First-principles data

At the transition-state theory on RPBE//r²SCAN+rVV10 level, the reaction O-Hf(MeCp)2(OMe)* + H2O → O-Hf(MeCp)2(OH)* + MeOH (co-reactant's ligand exchange; following O-H* + Hf(MeCp)2Me(OMe) → O-Hf(MeCp)2(OMe)* + CH4; the grafted Hf is bonded to one O of the surface) on α-cristobalite SiO2(101) with 4.9 single Si-OH groups per nm² (lateral cell area of 1.63 nm²) (remark: r2SCAN+rVV10 missed its lab check on barriers; a higher saddle may lie on the way) shows a log rate (base 10, s⁻¹ per free site) with the gas at 1 Torr as the initial state, at 100 °C of -16.1, a log rate (base 10, s⁻¹ per free site) with the gas at 1 Torr as the initial state, at 200 °C of -12.4, a log rate (base 10, s⁻¹ per free site) with the gas at 1 Torr as the initial state, at 300 °C of -10.1, a log rate (base 10, s⁻¹ per free site) with the gas at 1 Torr as the initial state, at 400 °C of -8.4, a log10 of the rate coefficient in s⁻¹ for crossing the barrier out of the adsorbed state at 100 °C of -9.1 and a log10 of the rate coefficient in s⁻¹ for crossing the barrier out of the adsorbed state at 200 °C of -4.7.